When H interstitial near Si3N4 on both polar faces of Al0.25Ga0.75N (1.7 Å into the amorphous Si3N4 from interface 1, the metal face, (0001), of Al0.25Ga0.75N against Si3N4, bonded to 1 N at charge +1, bonded to 1 Ga at charge -1) is calculated with HSE06 (remark: one site in one model; a metastable level; the H stays a proton, with its electrons on the stack's own atoms; this method missed its lab check; includes rebonding), the position of the vertical 0 → -1 level above the top of the valence band of Al0.25Ga0.75N is 4.05 eV, the ionic relaxation energy in charge state -1 after a vertical transition from charge state 0 is 1.33 eV and the ΔQ (0/-1) is 2.7 amu^½ Å.
We ran HSE06 on a Ga dangling bond (backed by three N) near the interface of Al2O3 on Al0.25Ga0.75N(0001) (0.8 Å into the Al0.25Ga0.75N from interface 1, the Ga face, (0001), of Al0.25Ga0.75N against Al2O3) (remark: one site in one model; this method failed its lab check on Si and SiC) and found that its position of the vertical 0 → -1 level above the top of the valence band of Al0.25Ga0.75N is 4.29 eV, its ionic relaxation energy in charge state -1 after a vertical transition from charge state 0 is 0.87 eV, its position of the vertical -1 → 0 level above the top of the valence band of Al0.25Ga0.75N is 2.24 eV, its ionic relaxation energy in charge state 0 after a vertical transition from charge state -1 is 1.18 eV and its ΔQ (0/-1) is 3.3 amu^½ Å.